an adlayer of HCOO on Mo(321), 1.11 nm² cell; r²SCAN+rVV10//rev-vdW-DF2; coverage-dependent average formation energy per adsorbate, θ = 0.9 nm⁻², relative to H₂O, CH₄ and H₂ in the gas phase -0.39 eV; coverage-dependent average formation energy per adsorbate, θ = 2.7 nm⁻², relative to H₂O, CH₄ and H₂ in the gas phase -0.45 eV; coverage-dependent average formation energy per adsorbate, θ = 3.6 nm⁻², relative to H₂O, CH₄ and H₂ in the gas phase -0.37 eV; coverage-dependent average formation energy per adsorbate, θ = 5.4 nm⁻², relative to H₂O, CH₄ and H₂ in the gas phase -0.11 eV; coverage-dependent average formation energy per adsorbate, θ = 8.1 nm⁻², relative to H₂O, CH₄ and H₂ in the gas phase 0.21 eV; coverage-dependent average formation energy per adsorbate, θ = 9.0 nm⁻², relative to H₂O, CH₄ and H₂ in the gas phase 0.40 eV
adsorbed CH₃O on the Ni/Si-terminated (111) surface of NiSi, 1.16 nm² cell; rev-vdW-DF2 (remark: not checked against measurements; the surface itself rearranges; at best metastable in rev-vdW-DF2; may be far too high, as forms that rebuild the surface were set aside); coverage-dependent average formation energy per adsorbate, θ = 12.1 nm⁻², relative to CH₄, H₂O and H₂ in the gas phase 0.89 eV
BH adlayer on the Ru(101̄5) surface, 1.35 nm² cell; r²SCAN+rVV10//rev-vdW-DF2 (remark: lies above a mixture of thinner and denser layers in rev-vdW-DF2); average formation energy per adsorbate with respect to BH₃ and H₂ gases, 8.9 adsorbates/nm² -2.11 eV
an adlayer of atomic Si on Si/Ti-terminated Ti5Si3(0001), 1.44 nm² cell; rev-vdW-DF2 (remark: not checked against measurements; the program warned about an electronic state); average formation energy per adsorbate with respect to SiH₄ and H₂ gases, 0.7 adsorbates/nm² -0.47 eV; average formation energy per adsorbate with respect to SiH₄ and H₂ gases, 2.1 adsorbates/nm² -0.43 eV; average formation energy per adsorbate with respect to SiH₄ and H₂ gases, 4.2 adsorbates/nm² -0.39 eV; average formation energy per adsorbate with respect to SiH₄ and H₂ gases, 6.3 adsorbates/nm² -0.39 eV; average formation energy per adsorbate with respect to SiH₄ and H₂ gases, 16.7 adsorbates/nm² -0.39 eV
atomic Al adlayer on Ir(211), 1.09 nm² cell; rev-vdW-DF2 (remark: not checked against measurements); E_form per adsorbate (mean, 0.9 nm⁻², μ_Al = bulk Al) -2.32 eV; E_form per adsorbate (mean, 3.7 nm⁻², μ_Al = bulk Al) -2.23 eV; E_form per adsorbate (mean, 5.5 nm⁻², μ_Al = bulk Al) -2.08 eV; E_form per adsorbate (mean, 7.3 nm⁻², μ_Al = bulk Al) -1.92 eV; E_form per adsorbate (mean, 11.0 nm⁻², μ_Al = bulk Al) -1.72 eV; E_form per adsorbate (mean, 14.6 nm⁻², μ_Al = bulk Al) -1.26 eV
an adlayer of atomic Si on Si-terminated MnP-type RhSi(011) (axes b < a < c), 1.58 nm² cell; RPBE//rev-vdW-DF2 (remark: not checked against measurements); average formation energy per adsorbate with respect to SiH₄ and H₂ gases, 0.6 adsorbates/nm² -0.36 eV; average formation energy per adsorbate with respect to SiH₄ and H₂ gases, 2.5 adsorbates/nm² -0.29 eV; average formation energy per adsorbate with respect to SiH₄ and H₂ gases, 7.6 adsorbates/nm² -0.10 eV; average formation energy per adsorbate with respect to SiH₄ and H₂ gases, 10.1 adsorbates/nm² -0.09 eV; average formation energy per adsorbate with respect to SiH₄ and H₂ gases, 12.6 adsorbates/nm² -0.08 eV; average formation energy per adsorbate with respect to SiH₄ and H₂ gases, 15.2 adsorbates/nm² -0.04 eV
CH₃O* adlayer on C49-TiSi₂(021) (Si termination, a < c < b), 1.36 nm² cell; RPBE//rev-vdW-DF2 (remark: not checked against measurements; the surface itself rearranges; may be far too high, as forms that rebuild the surface were set aside); coverage-dependent average formation energy per adsorbate, θ = 12.5 nm⁻², relative to CH₄, H₂O and H₂ in the gas phase 1.54 eV
an adlayer of atomic P on Rh(211), 1.07 nm² cell; RPBE//rev-vdW-DF2; average formation energy per adsorbate with respect to PH₃ and H₂ gases, 0.9 adsorbates/nm² -2.42 eV; average formation energy per adsorbate with respect to PH₃ and H₂ gases, 3.7 adsorbates/nm² -2.28 eV; average formation energy per adsorbate with respect to PH₃ and H₂ gases, 5.6 adsorbates/nm² -2.10 eV; average formation energy per adsorbate with respect to PH₃ and H₂ gases, 7.5 adsorbates/nm² -1.85 eV; average formation energy per adsorbate with respect to PH₃ and H₂ gases, 9.4 adsorbates/nm² -1.57 eV; average formation energy per adsorbate with respect to PH₃ and H₂ gases, 11.2 adsorbates/nm² -1.32 eV
adsorbed CH₂CHCH₂ on the Co/Si-terminated (100) surface of CoSi, 1.17 nm² cell; rev-vdW-DF2 (remark: not checked against measurements; lies above a mixture of thinner and denser layers in rev-vdW-DF2); average formation energy per adsorbate with respect to CH₄ and H₂ gases, 6.0 adsorbates/nm² 2.83 eV
an adlayer of CH3CH(CH2)CH3 on Al-terminated θ-CuAl2(001), 1.46 nm² cell; optB88-vdW//rev-vdW-DF2 (remark: not checked against measurements; the surface itself rearranges; at best metastable in rev-vdW-DF2; may be far too high, as forms that rebuild the surface were set aside); average formation energy per adsorbate with respect to CH₄ and H₂ gases, 6.2 adsorbates/nm² 2.70 eV
I(ads) layer on the Mo/Si-terminated (110) facet of tetragonal MoSi₂, 1.25 nm² cell; rev-vdW-DF2 (remark: not checked against measurements; the surface itself rearranges); average formation energy per adsorbed species at 8.0 per square nanometre, relative to I2 in the gas phase -1.25 eV
an adlayer of CH3CH(CH3)O on Al-terminated Al3Ti(110), 1.4 nm² cell; RPBE//rev-vdW-DF2 (remark: not checked against measurements; the surface itself rearranges; may be far too high, as forms that rebuild the surface were set aside); coverage-dependent average formation energy per adsorbate, θ = 6.4 nm⁻², relative to CH₄, H₂O and H₂ in the gas phase 3.12 eV